Calculated properties

[HSE06-D3(BJ)//r²SCAN+rVV10] methylated amorphous SiO2 as a model for SiOCH, with 2.8 Si–CH3 nm⁻² and 1.4 OH nm⁻², tetrakis(dimethylamido)titanium adsorbed, 1.45 nm² cell (remark: not checked against measurements; one patch of a glass that a learned potential made; the slab may have a lower form): molecular adsorption energy (negative if bound) = -1.01 eV